At the PBEsol level, Pb2SnZn2Te5 in R3m shows a crystal density of 7.640 g cm⁻³, a mean nearest-neighbour distance of 3.011 Å, a unit-cell parameter a of 4.280 Å, a lattice parameter c of 53.50 Å and an avg. NN distance at the Zn site (6 neighbors) of 2.902 Å. According to rVV10, V3O4Se2 in P3m1 has a crystal density of 5.285 g cm⁻³, a mean nearest-neighbour distance of 2.170 Å, a unit-cell parameter a of 2.867 Å, a lattice parameter c of 16.54 Å and an avg. NN distance at the O site (3 neighbors) of 2.004 Å. According to r2SCAN, YbPd2 in Fd-3m has a crystal density of 11.82 g cm⁻³, a mean nearest-neighbour distance of 2.830 Å, a unit-cell parameter a of 7.569 Å and an avg. NN distance at the Pd site (6 neighbors) of 2.676 Å. According to r2SCAN, TiZrCr in Imma has a crystal density of 6.274 g cm⁻³, a mean nearest-neighbour distance of 2.667 Å, a unit-cell parameter a of 4.908 Å, a unit cell dimension b of 5.696 Å, a lattice parameter c of 7.236 Å and an avg. NN distance at the Zr site (16 neighbors) of 3.111 Å.